Computed values

Crystal & Symmetry & Case & Method & Remark & Result \\
\hline
CuIn₄AlSe₈ & P-42m & substitutional Sb on the Se site (next to 1 Cu and 2 In), 1 in 16 & mBEEF & - & calculated energy gap between occupied and unoccupied states 0.000 eV \\
AgCu₂BiF₈ & I422 & neutral Ag self-interstitial, 24-atom cell & HSE06 & - & calculated energy gap between occupied and unoccupied states 0.000 eV; total spin moment per cell 3 μ_B; maximum site-projected spin moment 0.658 μ_B \\
SnSb2Te4 & R-3m & Pb substituting for Sn, 1 in 4 & LDA & doubtful: the k-points may have missed a band edge, or a crossing of bands & calculated energy gap between occupied and unoccupied states 0.059 eV \\
Zn2GeSiAs4 & I-42m & Ga substituting for Si, 1 in 4 & TM & - & calculated energy gap between occupied and unoccupied states 0.000 eV \\
RbAlC2O6 & R-3 & Co substituting for Al, 1 in 4 & DD-RSH-CAM & - & calculated energy gap between occupied and unoccupied states 7.671 eV; total spin moment per cell 4 μ_B; maximum site-projected spin moment 3.557 μ_B \\
InAl₂PSb₂ & P3m1 & neutral antisite Al on the Sb sublattice (next to 1 Al and 3 In), 54-atom cell & r²SCAN & - & calculated energy gap between occupied and unoccupied states 0.000 eV \\
NiTl₂OsO₆ & Fm-3m & substitutional In on the Ni site, 1 in 4 & HSE06 & not the ground state; doubtful: the moment doesn't fit the electron count, so bands are partly filled on this k-mesh & calculated energy gap between occupied and unoccupied states 0.000 eV; total spin moment per cell 6.25 μ_B; maximum site-projected spin moment 1.788 μ_B \\
Y₂C₃N₆ & P-1 & substitutional Au on the Y site, 1 in 6 & GW (G0W0@r2SCAN) & - & calculated energy gap between occupied and unoccupied states 1.682 eV \\
Cs₂Li₄AsSb & Pmm2 & substitutional Pt on the Li site (next to 1 As, 3 Li and 2 Sb), 1 in 16 & HSE06 & - & calculated energy gap between occupied and unoccupied states 0.304 eV; maximum site-projected spin moment 0.292 μ_B \\
3R-molybdenum(IV) sulfide & R3m & substitutional Ge on the Mo site, 1 in 16 & sX-LDA & - & calculated energy gap between occupied and unoccupied states 0.479 eV; maximum site-projected spin moment 0.384 μ_B \\
antiperovskite Ba₃SnO & - & substitutional La on the Ba site, 16.7% La & r2SCAN+D3(BJ) & - & calculated energy gap between occupied and unoccupied states 0.000 eV \\
Cr₂PdTe₆ & - & neutral Cr vacancy in a sheet, 36-atom cell & HISS & doubtful: the moment doesn't fit the electron count, so bands are partly filled on this k-mesh & calculated energy gap between occupied and unoccupied states 0.000 eV; total spin moment per cell 19.01 μ_B; maximum site-projected spin moment 3.457 μ_B \\
Ca₂Bi₂O₇ & Imma & substitutional Ge on the Bi site (site 2 of 2), 1 in 8 & CAM-B3LYP & - & calculated energy gap between occupied and unoccupied states 3.251 eV; total spin moment per cell 1 μ_B; maximum site-projected spin moment 0.245 μ_B \\
Cd6SnO8 & Fm-3m & - & LDA & - & calculated energy gap between occupied and unoccupied states 0.000 eV \\
β-germanium(IV) nitride & - & substitutional Ni on the Ge site, 8.33% Ni & HSE06 & - & calculated energy gap between occupied and unoccupied states 0.571 eV; total spin moment per cell 4 μ_B; maximum site-projected spin moment 1.940 μ_B \\
Cs₂GeCl₅Br & I4mm & substitutional I on the Br site, 1 in 4 & HSE06 & - & calculated energy gap between occupied and unoccupied states 2.648 eV \\
SrRu₂O₆ & P-31m & substitutional Se on the O site, 1 in 18 & PBE0 & - & calculated energy gap between occupied and unoccupied states 0.000 eV \\
distrontium zinc disilicate & P-42₁m & substitutional Bi on the Si site, 1 in 8 & DD-r2SCANH & - & calculated energy gap between occupied and unoccupied states 4.170 eV; total spin moment per cell 1 μ_B; maximum site-projected spin moment 0.439 μ_B \\
Sn₂Ge₆Se₃Te₅ & Pm & - & HSE06 & - & calculated energy gap between occupied and unoccupied states 0.000 eV \\
Ga₈AsSb₇ & Amm2 & neutral Sb vacancy (site 2 of 4), 32-atom cell & r2SCAN+D3(BJ)-ATM & - & calculated energy gap between occupied and unoccupied states 0.000 eV \\
In₈P₄As₃Sb & P3m1 & - & N12 & - & calculated energy gap between occupied and unoccupied states 0.000 eV \\
In₃Ga₃AlSb₇ & Cm & - & r²SCAN & - & calculated energy gap between occupied and unoccupied states 0.000 eV \\
CdZn₆O₇ & Imm2 & substitutional Cu on the Zn site (site 3 of 3), 1 in 12 & PBEsol & - & calculated energy gap between occupied and unoccupied states 0.000 eV \\
Pb₇HgTe₈ & Pmmm & substitutional Sb on the Te site (site 1 of 5), 1 in 16 & r²SCAN & - & calculated energy gap between occupied and unoccupied states 0.000 eV \\